Computed values

Crystal & Symmetry & Theory & Remark & net spin moment [μB/atom] \\
\hline
Ti2NbAl & Cmcm & r²SCAN & - & 0.00 \\
LiY2CuSe4 & P3m1 & r²SCAN & - & 0.00 \\
Bi2Ge3Te6 & Cm & r2SCAN+D4 & - & 0.00 \\
CoFe3O6 & P-1 & HSE & - & 0.10 \\
BaPd3ZnSi4 & Cmcm & r2SCAN+rVV10 & - & 0.00 \\
MgFeOCl3 & P21/m & r2SCAN+U+rVV10 & - & 0.00 \\
Th2ZrO6 & Cm & HSE & - & 0.00 \\
Cs2BaTe2 & P-3m1 & r²SCAN & - & 0.00 \\
Pd5InAs & P4/mmm & r²SCAN & - & 0.00 \\
Ce3Y4O12 & P1 & r²SCAN & - & 0.00 \\
KNa2Ag2F5 & R3m & r2SCAN+U & - & 0.00 \\
AgMgAlF6 & Pmc21 & r²SCAN & - & 0.00 \\
La2GdNi6 & P-3m1 & r²SCAN & - & 0.79 \\
Cr2MnCoP2 & P21/m & r²SCAN & - & 0.00 \\
KTlF4 & I41/amd & r²SCAN & - & 0.00 \\
ordered Cs0.5Na0.5Te & P63/mmc & r2SCAN+rVV10 & - & 0.00 \\
Cs2NiAs2 & P4/mmm & r²SCAN & - & 0.10 \\
IrZnGa & Fdd2 & GGA-PBEsol & - & 0.00 \\
Rb2MnCl2F4 & I4/mmm & r2SCAN+U & - & 0.00 \\
α-samarium metaborate & - & PBE0 & 4f moments left out & 0.00 \\
BaRu2O5F2 & C2 & r²SCAN & - & 0.00 \\
Th2Pd2Sn & C2/c & r²SCAN & - & 0.00 \\
CsTiBO4 & P63mc & r²SCAN & - & 0.00 \\
iron(III) vanadate (FeVO4) & Cmcm & r²SCAN & - & 0.00 \\
Y4Bi2Te3 & P-3m1 & r2SCAN+rVV10 & - & 0.00 \\
RhAl2 & P4/mmm & r²SCAN & - & 0.00 \\
Li3PdSi & P213 & r2SCAN+rVV10 & - & 0.00 \\
Cs2KBiF6 & Fm-3m & r²SCAN & - & 0.00 \\
NiPuCl6 & R-3 & r2SCAN+U & - & 0.25 \\
NaMnAs & P-62m & r²SCAN & - & 0.00 \\
Mg(OH)Cl & P63mc & rev-vdW-DF2 & - & 0.00 \\
YbMgSn & P63mc & r²SCAN & - & 0.00 \\